Computed values

GaZn7Ag4Mg4 in C2, #5 (far configuration) was studied in r²SCAN+SOC, where its density of states within about 0.4 eV of the Fermi level equals 0.280 states/eV per atom.
Br substituting for C in tetragonal YC2 in I4/mmm (1 in 16) was studied in LDA, where its density of states within about 0.4 eV of the Fermi level equals 0.261 states/eV per atom.
Within HSE03, the (100) surface of CaRuCuSi2 in I-4m2 (8.0 Å film) is found to have a density of states within about 0.2 eV of the Fermi level of 0.459 states/eV per atom.
Cu2Ni2Co in I4mm, #107 was studied in PBEsol, where its volume equals 10.7 Å³/atom.
Within optB88-vdW, the RhKSe2(10-10) surface in P-3m1, #164 (13.2 Å slab) (remark: doubtful: it includes the strain energy of another functional's geometry) is found to have a surface energy of 0.66 J/m2.
A substitutional Cu impurity at the Fe site in CoFe3Si4 in R3, #146 (1/12 substitution) was studied in HSE06 (remark: doubtful: it includes the strain energy of another functional's geometry), where its substitution energy equals 0.92 eV.
Within PBEsol, a substitutional Al impurity at the Co site in NiCo2Ir in P4/mmm, #123 (1/16 substitution) is found to have a substitution energy of -1.53 eV.
A substitutional Ti impurity at the Cd site in wurtzite cadmium selenide in P63mc, #186 (x_Ti = 25%) was studied in AM05, where its net spin moment of the cell equals 1.959 μB and its largest spin moment on one atom equals 1.556 μB.